Simulation summary

1. amorphous HfO2 on monolayer WSe2, Hf atom (bonded to 7 O at 2.07 to 2.36 Å; 6.6 Å into the amorphous HfO2 from the interface) in a stack: HSE06 ΔSCF on HSE06+D3(BJ) geometries (remark: atoms' shifts narrowly missed their lab check; one small model of the interface; the frozen core made Hf's shifts 21% too large in test molecules) ΔBE(Hf 4f) vs. the amorphous HfO2 interior mean 0.23 eV